First-principles data

W (Im-3m), solute Al on the (110) surface, unreconstructed, with the step along [1-11], on the vicinal (5 4 -1) surface with terraces 11.6 Å wide, one Al per 8.2 Å of step, relative to Al in place of a top-layer W atom in the terrace's middle / PBEsol (remark: not checked against measurements) / site energy for substitution of a step-edge W atom -0.21 eV / site energy of the solute embedded in the lower terrace in place of a top-layer tungsten atom at the step foot 0.88 eV / E$_{site}$ (solute adatom attached to the step, μ_W = E$_{bulk}$ per atom) -0.12 eV / site energy as a terrace adatom (extra W atom referenced to the bulk) 0.76 eV
HfO$_{2}$ on SiO$_{2}$ (both amorphous), O atom (bonded to 3 Hf at 1.92 to 2.13 Å; 3.9 Å from the defect's centre; 3.2 Å into the amorphous HfO2 from the other interface) at an O vacancy (charge +2; 5.5 Å into the amorphous HfO2 from the interface) in a stack / r²SCAN ΔSCF on HSE06 geometries (remark: atoms' shifts narrowly missed their lab check; one small model of the interface) / change in the same atom's O 1s binding energy on introducing the defect 0.67 eV
amorphous gallium zinc oxide (5:1 Ga:Zn) with one O replaced by N, site: O, original bonds: O–Ga 1.84 Å, O–Ga 1.86 Å, O–Ga 2.01 Å / DD-PBE0 (remark: a learned potential made the glass; not checked against measurements, and a related check on crystals missed; a single hole may be bound too weakly; one site in one model; may include the glass's own relaxation; includes a lasting rearrangement of the glass) / correlation energy U 0.90 eV
Ni(EtCp)2 adsorbed on Al/Ni-terminated NiAl(110) precovered with 21.9 Ni per nm², 1.64 nm² of surface per periodic cell / r²SCAN+rVV10//rev-vdW-DF2 (remark: the same calculation in rev-vdW-DF2 missed its lab check on clean surfaces; may include the slab's own magnetism; the program warned about an electronic state) / E$_{ad}$ (negative = bound) -2.18 eV
reaction CuO(cod)* → CuO* + cod* on Cu(111), cod: 1,5-cyclooctadiene / r²SCAN+rVV10//rev-vdW-DF2 (remark: this method puts whole depositions too far uphill) / ΔE$_{rxn}$ (species adsorbed separately) 1.22 eV
zirconium nitride (Fm$\bar{3}$m), uniaxial tension along [111] superimposed on a constant hydrostatic pressure of 8 GPa, other stress components relaxed, stress and strain relative to the hydrostatic state / RPBE / true stress σ at a tensile strain of 15% 46.4 GPa / true stress σ at a tensile strain of 17.5% 53.5 GPa / true stress σ at a tensile strain of 20% 60.2 GPa
zinc oxide, Cu$_\text{Zn}$–N$_\text{O}$ pair, lowest-energy configuration for each charge state / HSE06 (remark: not checked against measurements) / lowest diagonal component of the elastic dipole tensor in its principal axes, for charge state -1 and a Fermi level at the valence band edge (positive if it swells the crystal) -0.4 eV / P$_{2}$ (principal elastic dipole components ordered P$_{1}$ ≤ P$_{2}$ ≤ P$_{3}$, positive = expansive), q = -1, E$_{F}$ = E$_{VBM}$ 0.9 eV / maximum principal elastic dipole, charge -1, E$_{F}$ − E$_{VBM}$ = 0 (positive for expansion) 0.9 eV
wet-chemical oxidation of the Ge-Si bond in SiGe (GeH$_{2}$(OH)-SiH$_{3}$ cluster) by F⁻-containing aqueous H$_{2}$O$_{2}$, microsolvated by 3 additional waters, 1 M etchant with its components preassociated, oxidation via a stepwise route / ωB97M-V/SMD//B3LYP-D4 (remark: this method missed its lab check) / electronic energy of the pre-reaction complex with respect to the separated reactants -39.2 kJ mol⁻¹ / TS1 electronic energy relative to infinitely separated reactants (Si-O bond forming, 2 H transfers) 28.2 kJ mol⁻¹ / ΔE$_{elec}$(IM), bond not yet cleaved, referenced to separated reactants 7.3 kJ mol⁻¹ / electronic energy of the second transition state relative to the separated reactants (Ge-O forms, Ge-Si breaks and O-O breaks) 40.1 kJ/mol / ΔE$_{elec}$ of the product complex vs. separated reactants -493.9 kJ mol⁻¹
dissociation of adsorbed HCl into adsorbed Cl and H on Si-terminated IrSi(011) (lattice axes ordered b < a < c) precovered with 12.7 F per nm², 1.57 nm² of surface per periodic cell / harmonic transition-state theory on r²SCAN+rVV10//rev-vdW-DF2 (remark: the same calculation in rev-vdW-DF2 missed its lab check on clean surfaces' barriers; the layer has a lower arrangement that the search missed; the surface itself rearranges; counts from the reactant's rearranged layer; the search may have missed a lower arrangement of the layer; may include a further rebuilding of the surface; the layer is metastable; any barrier to entering the layer is left out; only an estimate, as no saddle converged) / decadic logarithm of the reactive sticking coefficient at 300 °C in the absence of blocking by the layer -0.1
the aqueous cleavage of the Si-O bond of Si(OH)3-OB(OH)2 (a cluster model of borosilicate glass) by HF with H3PO4, 3 further explicit waters, etchant at 1 mol/L, its parts already together, associative path / ωB97M-V/C-PCM//B3LYP-D4 (remark: this method missed its lab check) / free energy of the pre-reaction complex with respect to the isolated reactants at 25 °C 22.9 kJ mol⁻¹ / ΔG(separated reactants → TS1) for Si-F formation with 2 H transfers at 25 °C 66.9 kJ mol⁻¹ / free energy of intermediate 1 (adduct) at 25 °C with respect to the separated reactants 18.4 kJ mol⁻¹ / Gibbs free energy of the second transition state (H transfer) relative to the separated reactants at 25 °C 32.4 kJ mol⁻¹ / relative Gibbs energy of the adduct INT2 (25 °C, separated reactants as zero) 13.0 kJ mol⁻¹ / ΔG(separated reactants → adduct IM3) at 25 °C 20.1 kJ mol⁻¹
elementary step CH$_{2}$CHCH(CH$_{2}$)O* + * → CH$_{2}$CCH(CH$_{2}$)O* + H* on Ir(100) / rev-vdW-DF2 / C-H bond length in the transition state (breaking bond) 1.51 Å / magnitude of the imaginary vibrational wavenumber at the saddle point, slab kept rigid 765 cm^-1 / net Bader charge of the adsorbate at the transition state -0.60 e / E$_{ZPE}$(TS) − E$_{ZPE}$(IS) -0.18 eV
AlGa$_{3}$P$_{4}$ (P$\bar{4}$3m), Ta$_\text{Ga}$, ordered phase of the alloy / DD-RSH-CAM (remark: spin-orbit coupling matters here, and is left out; less sure for a partly filled d or f shell; a charge may not be stable) / charge-state transition level (0/−1) referenced to the VBM 2.28 eV / charge-state transition level (0/−1) under the CBM 0.10 eV
S solute at the (11$\bar{2}$3)[1$\bar{1}$00] STGB in hcp Ru, dopant on Ru site, 1.21 dopant atoms/nm² / LAK + Landauer transport (remark: the same calculation in r2SCAN missed its lab check on pure metals' clean boundaries; may not be converged) / additional specific resistance due to the solute 0.027 fΩ m² / area-normalized resistance 0.684 fΩ m² / mean electron reflectivity 54.5 % / area-normalized Landauer conductance 0.7965 ×10¹⁵ S/m²
gas-phase conversion of Pt(CH$_{2}$CHCH$_{2}$)$_{2}$ to Pt(CH$_{2}$CHCH$_{2}$)(CH$_{3}$CH$_{2}$O) via protonolysis by CH$_{3}$CH$_{2}$OH with release of CH$_{3}$CHCH$_{2}$ / CCSD(T)//ωB97X-D3(BJ) (remark: the same calculation in ωB97M-V missed its lab check on transition metals' reaction enthalpies) / Δ$_{r}$H(298 K) 62.4 kJ mol⁻¹
the reaction CH3CCHCCH2* → CH3CCHCCH* + H* on Sc/Si-terminated ScSi(010) (axes c < a < b) / optB88-vdW//rev-vdW-DF2 (remark: not checked against measurements) / ΔE$_{rxn}$ (species adsorbed separately) -0.03 eV
TiF4 adsorbed on Al-terminated γ-TiAl(110) precovered with 8.8 CH3 per nm², 1.37 nm² of surface per periodic cell / rev-vdW-DF2 (remark: the surface itself rearranges; the layer rearranges into a higher form than its reference, and a lower one may exist; the layer has a lower arrangement that the search missed; the search may have missed a lower arrangement of the layer; may include a further rebuilding of the surface; the layer is metastable) / shortest Ti(adsorbate)–Ti(surface) bond length 2.65 Å / shortest interfacial Ti–Al bond, adsorbate Ti to surface Al 2.75 Å / shortest interfacial F–Al bond, adsorbate F to surface Al 1.87 Å / longest intra-adsorbate Ti-F bond length 2.01 Å
A-type lanthana, Ge$_\text{La}$–N$_\text{O}$ pair, charge +1, spin 1/2, on the O site with 4 La at a mean 2.39 Å, about C1 symmetry, nucleus: N with 1 Ge at 1.83 Å and 4 La at 2.61 to 3.26 Å, part of the defect and with the most spin / DD-PBE0 on HSE06 geometries (remark: this charge is never the stable one; the sign means little, as η is near 1) / ¹⁴N NQCC 4.69 MHz
(001)-stacked superlattice of MgO and ZnO, both in the sodium chloride structure, 2/1 periodicity in cation planes, stress-free I4/mmm structure, pseudocubic frame with a ≤ b / r²SCAN+rVV10 (remark: this method missed its lab check) / soft-mode wavenumber along a 356 cm^-1 / frequency of the b-polarised soft phonon 356 cm^-1 / soft-mode frequency along the c axis 261 cm^-1 / ratio of the soft-mode dielectric strength to the ionic permittivity along a 0.83 / soft-mode fraction of the ionic dielectric tensor component ε$_{ion}$,bb 0.83 / Δε$_{soft}$/ε$_{ion}$ along c 0.36
gas-phase conversion of Ta(CH$_{3}$)$_{2}$(NH$_{2}$)Cl$_{2}$ to Ta(CH$_{3}$)(NH$_{2}$)$_{2}$Cl$_{2}$ via protonolysis by NH$_{3}$ with release of CH$_{4}$ / PBE0-D3(BJ)//ωB97X-D3(BJ) (remark: the same calculation in ωB97M-V missed its lab check on transition metals' reaction enthalpies) / Δ$_{r}$H(298 K) -102.1 kJ mol⁻¹
substitutional Mg at the Ni site 5.0 Å below the Ni/Si-terminated NiSi(010) surface, axis convention b < a < c / RPBE on rescaled rev-vdW-DF2 geometries (remark: the same calculation in rev-vdW-DF2 missed its lab check on pure metals) / energy to replace one nickel atom with magnesium, using solid magnesium and ferromagnetic solid nickel as reservoirs 2.46 eV
otherwise Cl-passivated Ge(001)-2×1 surface, reaction SbH3(g) → SbH2* + H* (dissociative adsorption) at the two atoms of one dimer (bare Ge and bare Ge), cell cross-section 2.56 nm² parallel to the surface / transition-state theory on HSE06-D3(BJ)//r²SCAN+rVV10 with a ωB97M-V cluster correction (remark: r2SCAN+rVV10 missed its lab check on barriers) / log10 of the rate in s⁻¹ per unoccupied site for gas-phase reactant at 1 Torr crossing the barrier at 400 °C 4.0 / log10 of the rate in s⁻¹ per unoccupied site for gas-phase reactant at 1 Torr crossing the barrier at 500 °C 3.7 / log10 of the surface reaction rate constant in s⁻¹, starting from the adsorbed state, at 300 °C 3.6 / log10 of the surface reaction rate constant in s⁻¹, starting from the adsorbed state, at 400 °C 5.0 / log10 of the surface reaction rate constant in s⁻¹, starting from the adsorbed state, at 500 °C 6.0
MnCl$_{2}$ bulk (R-3m), etch reaction MnCl2(s) + SMe2(g) → MnCl2(SMe2)(g) / ωB97M-V//r²SCAN+rVV10 (remark: only r2SCAN+rVV10 has a lab check's verdict) / overall reaction energy per removed atom 1.53 eV
(100) surface of HfF$_{4}$ with one extra HfF$_{4}$ unit, reaction Hf* + 4 F* + 2 CH3OH(g) → HfF2(OCH3)2(g) + 2 HF(g) at the added Hf atom (originally bonded to 6 F), simulation cell with a 1.52 nm² cross-section parallel to the surface / RPBE//r²SCAN+rVV10 (remark: r2SCAN+rVV10 missed its lab check on which materials etch) / overall reaction energy per removed atom 0.79 eV
the gas-phase ion-pair formation e⁻ + Zr(tBu)(OMe)3 → Zr(tBu)(OMe)2⁺ + OCH3⁻ + e⁻ / B2GP-PLYP-D3(BJ)//ωB97X-D3(BJ) (remark: not checked against measurements) / thermochemical threshold E$_{th}$(0 K) 9.00 eV